{"formula": "Mo(HCl)(NH) adsorbed on Mo/N-terminated β-Mo2N(001)", "xc": "rev-vdW-DF2", "remark": "some starts fell apart, so it may be short-lived", "net QTAIM charge on the adsorbate [e]": -0.28, "adsorption-induced work function shift Δφ for a surface area of 1.08 nm² per adsorbate [eV]": -0.81, "highest harmonic wavenumber of the adsorbate [cm⁻¹]": 3378}